Simulation summary

## NiCu, (001) film, about 8 Å thick ({311} on the underlying cubic axes), with Ag for the outermost Cu
LDA results
mean distance to the nearest neighbour: 2.407 Å
height between the outermost atoms: 7.847 Å
distance from a replaced site to the nearest atom of the rest of the film: 2.582 Å

## LiNiO6I in P312, (11-20) surface, 9.9 Å film
PBE results
mean distance to the nearest neighbour: 1.877 Å
distance between the film's outermost nuclei: 10.75 Å
shortest distance between two atoms: 1.712 Å

## ordered Ta0.5Nb0.5P in Imm2, orthorhombic, (010) face, film thickness 10.0 Å
PBE results
mean distance to the nearest neighbour: 2.481 Å
distance between the film's outermost nuclei: 8.504 Å
shortest distance between two atoms: 2.392 Å

## A-type lanthanum oxide, (11-20) face, film thickness 9.8 Å
PBEsol results
mean distance to the nearest neighbour: 2.321 Å
distance between the film's outermost nuclei: 7.931 Å
shortest distance between two atoms: 2.227 Å

## intermetallic Cu3Al2 in C2/m, monoclinic, (001) face, film thickness 4.3 Å
PBE results
mean distance to the nearest neighbour: 2.493 Å
distance between the film's outermost nuclei: 2.887 Å
shortest distance between two atoms: 2.489 Å

## Ti3CN2 in P-3m1, trigonal, (10-10) face, film thickness 5.2 Å
PBEsol results
mean distance to the nearest neighbour: 1.922 Å
distance between the film's outermost nuclei: 3.972 Å
shortest distance between two atoms: 1.890 Å

## TiMoAl4 in C2/m, (001) surface, 12.1 Å film
PBEsol results
mean distance to the nearest neighbour: 2.642 Å
distance between the film's outermost nuclei: 10.32 Å
shortest distance between two atoms: 2.585 Å

## aluminum antimonide, (110) slab, thickness ≈ 9 Å, As substituted for the outermost Sb
PBEsol results
mean distance to the nearest neighbour: 2.522 Å
height between the outermost atoms: 6.557 Å
distance from a replaced site to the nearest atom of the rest of the film: 2.457 Å

## calcium manganese silicide CaMnSi in P4/nmm, tetragonal, (100) face, film thickness 3.9 Å
PBE results
mean distance to the nearest neighbour: 2.556 Å
distance between the film's outermost nuclei: 2.361 Å
shortest distance between two atoms: 2.387 Å

## intermetallic LiZrNbCu in Pmm2, orthorhombic, (010) face, film thickness 10.9 Å
PBE results
mean distance to the nearest neighbour: 2.629 Å
distance between the film's outermost nuclei: 9.882 Å
shortest distance between two atoms: 2.377 Å

## intermetallic CoCu2 in I4/mmm, tetragonal, (001) face, film thickness 5.6 Å
PBE results
mean distance to the nearest neighbour: 2.497 Å
distance between the film's outermost nuclei: 3.630 Å
shortest distance between two atoms: 2.497 Å

## intermetallic AuAg in R-3m, rhombohedral, (11-20) face, film thickness 7.3 Å
PBE results
mean distance to the nearest neighbour: 2.859 Å
distance between the film's outermost nuclei: 5.786 Å
shortest distance between two atoms: 2.833 Å

## antimony, (10-11) slab, thickness ≈ 11 Å, As substituted for the outermost Sb
PBE results
mean distance to the nearest neighbour: 2.854 Å
height between the outermost atoms: 8.522 Å

## TaSi3C4 in P3m1, (11-20) surface, 6.3 Å film
PBEsol results
mean distance to the nearest neighbour: 1.845 Å
distance between the film's outermost nuclei: 4.963 Å
shortest distance between two atoms: 1.769 Å

## 3R graphite (carbon), isolated sheet, 3L
rev-vdW-DF2 results
mean distance to the nearest neighbour: 1.423 Å
height between the outermost atoms: 6.704 Å
mean spacing of the layers: 3.352 Å

## Sb2Te3 in Pnma, sheet, 2 layers
PBE+D3(BJ) results
mean distance to the nearest neighbour: 2.902 Å
height between the outermost atoms: 12.66 Å
mean spacing of the layers: 6.706 Å

## intermetallic MgPb in C2/m, monoclinic, (001) face, film thickness 21.4 Å
PBE results
mean distance to the nearest neighbour: 3.173 Å
distance between the film's outermost nuclei: 19.18 Å
shortest distance between two atoms: 3.160 Å

## tantalum titanium carbide TaTiC2 in P4/mmm, tetragonal, (110) face, film thickness 6.6 Å
PBEsol results
mean distance to the nearest neighbour: 2.129 Å
distance between the film's outermost nuclei: 4.489 Å
shortest distance between two atoms: 2.070 Å

## ordered Hf0.5Zr0.5O2 in Pmmn, orthorhombic, (010) face, film thickness 5.4 Å
PBE results
mean distance to the nearest neighbour: 2.067 Å
distance between the film's outermost nuclei: 3.944 Å
shortest distance between two atoms: 2.039 Å

## HfNb3Ti2C6 in C2/m, (100) surface, 6.6 Å film
PBEsol results
mean distance to the nearest neighbour: 2.158 Å
distance between the film's outermost nuclei: 4.554 Å
shortest distance between two atoms: 2.103 Å

## arsenopyrite-type RuSbTe, (001) face, film thickness 12.1 Å
PBEsol results
mean distance to the nearest neighbour: 2.554 Å
distance between the film's outermost nuclei: 10.09 Å
shortest distance between two atoms: 2.490 Å

## MgGeO3 in C2/m, (100) surface, 16.0 Å film
PBEsol results
mean distance to the nearest neighbour: 1.867 Å
distance between the film's outermost nuclei: 14.81 Å
shortest distance between two atoms: 1.740 Å

## platinum palladium silicide PtPdSi2 in Pmc21, orthorhombic, (010) face, film thickness 6.0 Å
r2SCAN results
mean distance to the nearest neighbour: 2.370 Å
distance between the film's outermost nuclei: 4.671 Å
shortest distance between two atoms: 2.343 Å

## ordered Zr0.5Ti0.5O2 in P21/m, monoclinic, (010) face, film thickness 3.8 Å
r2SCAN results
mean distance to the nearest neighbour: 1.862 Å
distance between the film's outermost nuclei: 2.437 Å
shortest distance between two atoms: 1.804 Å

## D019 Ni3Sn, (0001) face, film thickness 10.5 Å
PBEsol results
mean distance to the nearest neighbour: 2.514 Å
distance between the film's outermost nuclei: 8.714 Å
shortest distance between two atoms: 2.478 Å

## ordered In0.75Ga0.25N in Cm, monoclinic, (010) face, film thickness 8.6 Å
PBEsol results
mean distance to the nearest neighbour: 2.013 Å
distance between the film's outermost nuclei: 7.256 Å
shortest distance between two atoms: 1.855 Å

## PdCoOSe in R3m, rhombohedral, (11-20) face, film thickness 9.5 Å
PBE results
mean distance to the nearest neighbour: 2.025 Å
distance between the film's outermost nuclei: 9.179 Å
shortest distance between two atoms: 1.771 Å

## gallium niobium carbide GaNbC2 in P63mc, hexagonal, (10-10) face, film thickness 8.9 Å
PBE results
mean distance to the nearest neighbour: 1.978 Å
distance between the film's outermost nuclei: 8.177 Å
shortest distance between two atoms: 1.903 Å

## fluorite-type cobalt disilicide in Fm-3m, cubic, (111) face, film thickness 6.1 Å
PBEsol results
mean distance to the nearest neighbour: 2.273 Å
distance between the film's outermost nuclei: 4.411 Å
shortest distance between two atoms: 2.267 Å

## ordered In0.5Al0.5As in P3m1, trigonal, (11-20) face, film thickness 4.1 Å
r2SCAN results
mean distance to the nearest neighbour: 2.448 Å
distance between the film's outermost nuclei: 2.754 Å
shortest distance between two atoms: 2.399 Å

## intermetallic NiAl2 in Immm, orthorhombic, (001) face, film thickness 12.0 Å
PBE results
mean distance to the nearest neighbour: 2.563 Å
distance between the film's outermost nuclei: 10.76 Å
shortest distance between two atoms: 2.544 Å

## Nb4S2Te5Se, sheet
PBEsol results
mean distance to the nearest neighbour: 2.579 Å
height between the outermost atoms: 3.935 Å
lattice constant a: 6.940 Å
lattice constant b: 12.19 Å
mean distance from Se to its 3 nearest neighbours: 2.581 Å
mean distance from Te to its 3 nearest neighbours: 2.801 Å